Calculated properties

Q: What does DD-PBE0 on HSE06 geometries give for the Cd–Cd complex (Cd$_\text{Ga}$–Cd$_\text{Ga}$) in cubic gallium phosphide (charge -1, spin 1/2, about C2v symmetry, nucleus: P with 4 Ga at 2.36 to 2.37 Å, 7.72 Å from the atom with the most spin, mean of 2 alike) (remark: the isotropic part lacks core polarization)?
A: The ³¹P isotropic hyperfine interaction a$_{iso}$ is 12.3 MHz and the ³¹P anisotropic hyperfine coupling constant b (A∥ = a + 2b) is 11.6 MHz.